Within LDA on r2SCAN geometries, the (110) antiphase boundary in ruthenium monoaluminide (space group Pm-3m) (with a shift of 1/2[1-11], after sliding sideways from the ideal structure, under 2% compressive biaxial strain in the plane) (remark: the same calculation in r2SCAN missed its lab check) is found to have a fault energy per unit area of 568 mJ/m².

Experimentally, Al2O3 (R-3c) has a = 4.758 Å (sapphire). alpha-Al2O3 (space group R-3c) was studied in HSE06 (as a correction to r2SCAN forces), where its unit-cell edge length a equals 4.751 angstrom and its unit cell dimension c equals 12.973 angstrom.

Within r2SCAN+rVV10, the reaction Mg(NMe2)* + F* → Mg vacancy + MgF(NMe2)(g) at a top Mg atom (originally bonded to 5 F) on (110) MgF$_2$ (1.58 nm² cell) (remark: not checked against measurements) is found to have a desorption energy of the etching product of 5.17 eV.

Within r2SCAN + Landauer transport, Cl substituting for Ni at the Σ3 (111)[1-10] symmetric tilt grain boundary in CsCl-type NiAl (3.52 solute atoms per nm²) (remark: this method missed its lab check on pure metals' clean boundaries; the solute changed the boundary's structure; may not be converged) is found to have a RA_doped − RA_clean of 1.3 fΩ m², an areal resistance of 2.00 fΩ m², a mean electron reflectance of 68.4 % and a Landauer conductance per unit cross-sectional area of 0.3418 ×10¹⁵ S/m².

Within HSE06 on r2SCAN geometries, an H atom (neighbours Ga at 1.58 Å (which has 3 O), In at 2.43 Å (4 O); nearest O at 2.61 and 2.83 Å) at an O vacancy holding one H (charge +1; as H on metal; the missing O was bonded to 1 In, 1 Ga and 1 Zn; nearest metals Ga at 1.8 Å, Zn at 2.1 Å, In at 2.4 Å, Zn at 3.0 Å and Ga at 3.5 Å) in amorphous form of InGaZnO$_4$ (remark: such values missed their lab check, which had only other elements; a learned potential made the glass; includes a lasting rearrangement of the glass) is found to have a NQCC C_Q for ²H of 0.069 MHz and an EFG asymmetry parameter η of 0.10.

Within transition-state theory on r2SCAN+rVV10, MoCl5 adsorbed on a full inhibitor layer of 1,3-dimethylimidazol-2-ylidene (bound by IMe → C5H7N2* + ½ H2; 2.6 per nm²), less one molecule per cell, on clean Mo(110) surface (1.54 nm² cell, gas at 10 Pa) (remark: not checked against measurements; with estimated vibrations) is found to have a log10 of the fractional coverage of physisorbed or chemisorbed intact molecules in equilibrium with the gas at 400 °C, not counting reactions of 0.0.

Within rev-vdW-DF2//r2SCAN+rVV10, the reaction Hf(OtBu)4 → Hf(OtBu)3* + OtBu* (Hf(OtBu)4 = tetrakis(tert-butoxo)hafnium) on clean Pt(111) surface (1.67 nm² cell) (remark: not checked against measurements; its electronic state is in doubt) is found to have a ΔE$_r$ for forming the adsorbed products from the non-interacting reactants of -1.90 eV.

Within transition-state theory on r2SCAN+rVV10, one H2 molecule in amorphous Al$_2$SiO$_5$ network (at one cell's bottleneck, in a ring of 2 Al, 3 Si and 5 O atoms, centred 1.64 Å from the nearest atom of the undisturbed glass, closest contact H to O 2.00 Å) (remark: not checked against measurements; a learned potential made the glass; uncertain by an order of magnitude or more; a real film may be far more permeable) is found to have a log10(P in mol/m/s/Pa) for the given cell, dilute-gas regime, 25 °C of -37.4, a log10(P in mol/m/s/Pa) for the given cell, dilute-gas regime, 200 °C of -28.5, a log10(P in mol/m/s/Pa) for the given cell, dilute-gas regime, 400 °C of -24.0 and a log10(P in mol/m/s/Pa) for the given cell, dilute-gas regime, 900 °C of -19.4.

HfO$_2$ in the monoclinic P21/c phase with cation-site fractions of 6.25% La and 3.12% Si and a compensating O-site vacancy fraction of 1.56% (stress-free, one quasi-random Hf29La2SiO63 cell) was studied in r2SCAN+rVV10 (remark: not checked against measurements), where its bulk modulus (Voigt–Reuss–Hill average) equals 162 GPa and its shear modulus (Voigt–Reuss–Hill average) equals 80 GPa.

the electron-attachment-induced fragmentation of vapor-phase InHI$_2$ into InHI⁻ and neutral I was studied in CCSD(T)//ωB97X-D3(BJ) (remark: not checked against measurements), where its thermochemical onset at 0 K equals 0.41 eV.

interstitial hydrogen just below the aluminum-terminated (110) surface of Al$_3$Ti (1.4 H atoms/nm², most stable site 2.15 to 4.3 Å deep) was studied in rev-vdW-DF2, where its maximum host-atom displacement equals 0.11 angstrom and its strain energy in the host matrix equals 0.11 eV.

Pca2₁ HfO$_2$ with 6.25% La on cation sites, compensated by vacancies on 1.56% of O sites ((111) film at +2% biaxial strain, one quasi-random Hf30La2O63 cell) was studied in r2SCAN (remark: not checked against measurements), where its mean static relative permittivity at constant strain equals 26.6, its out-of-plane static relative permittivity of the film, strain-clamped equals 24.5, its average high-frequency dielectric constant ε$_∞$ equals 4.66, its ε$_a$ at fixed strain (static, long axis) equals 21.7, its ε$_{22}$(0), electronic plus ionic, at fixed strain equals 27.8 and its static dielectric constant along the polar c axis at fixed strain equals 30.4.

A C atom (in C3H8AlO2; bonded to H, O and 2 C) of the adsorbed product of the step O-AlMe(OiPr)* + H2O → O-Al(OH)(OiPr)* + CH4 (earlier: AlMe2(OiPr) monomer binds at O-H and loses Me as CH4) on SiO$_2$(101) (α-cristobalite, single SiOH: 4.9 nm⁻²) (coverage 0.61 per nm²) was studied in r2SCAN+rVV10 (remark: the product may have lower forms), where its internuclear distance of the carbon-hydrogen bond equals 1.10 angstrom, its internuclear distance of the carbon-oxygen bond equals 1.44 angstrom, its C–C bond length equals 1.52 angstrom and its perpendicular height above the outermost heavy atom of the adsorbate-free substrate equals 2.2 angstrom.

Within r2SCAN, Pca2₁ Hf$_{0.5}$Zr$_{0.5}$O$_2$ with 12.5% In on cation sites, compensated by vacancies on 3.12% of O sites (stress-free, one quasi-random Hf14Zr14In4O62 cell, uniform polarization reversal with oxygen crossing the cation planes, through Pbcm) (remark: not checked against measurements) is found to have a ferroelectric switching barrier of 182.0 meV per formula unit, an energy of the polarization-reversed state with respect to the starting state, for a fixed dopant arrangement of 19.5 meV per formula unit and a P$_{sp}$ (half the switching charge along c) of 71.9 μC/cm².

Within ωB97M-V//ωB97X-D3(BJ), the gas-phase dissociative electron attachment e⁻ + SiCl3(OSiMe3) → SiCl2(OSiMe3) + Cl⁻ (remark: not checked against measurements) is found to have a thermochemical onset at 0 K of 1.32 eV.

An O atom (bonded to 1 Ga and 3 Zn at 1.80 to 2.06 Å) in amorphous In-Ga-Zn oxide (In:Ga:Zn = 2:1:2) (defect-free, quenched sample 1) was studied in r2SCAN (remark: such values missed their lab check; a learned potential made the glass; the sign means little, as η is near 1), where its nuclear quadrupole coupling constant C_Q of ¹⁷O equals 2.66 MHz and its EFG asymmetry parameter η equals 0.91.